Computed values

r²SCAN predicts that NaAuHfO3 (Cm) has a cell volume per atom of 14.0 Å^3/atom.